Simulation summary

GaTa2C MAX phase in P63/mmc | DFT (r2SCAN) | magnetic moment 0.0 μB/atom
SnSc3B in Pm-3m | r²SCAN+rVV10, with independent particles | film's extinction coefficient k at 193 nm 1.96 | film's refractive index n at 193 nm 1.05 | thickness for an optical density of 3 at 193 nm 57 nm
ZnBeSi2As4 in I-4 | r²SCANh | static dielectric constant 11
Ba2GeAs2 in P21/c | a fit to the RPA's screening (on r²SCAN's bands) | inverse range of the screening 1.16 Å⁻¹
calcium metaborate-I | r²SCANh | electronic permittivity 2.66 | lowest optical vibration at Γ 76 cm⁻¹ | highest vibration at Γ, with the longitudinal shift 1624 cm⁻¹
GaTi2C MAX phase | r²SCAN, with independent particles | film's extinction coefficient k at 365 nm 2.32 | film's refractive index n at 365 nm 2.71
ZnFeCrO4 in Imma | r²SCAN+U | shear modulus 77 GPa | Young's modulus 203 GPa
Ca2BiO6As in Cmc21 | DFT (r2SCAN) | lattice thermal conductivity in its best direction at 300 K by the Boltzmann equation in r2SCAN 2.62 W/(m K)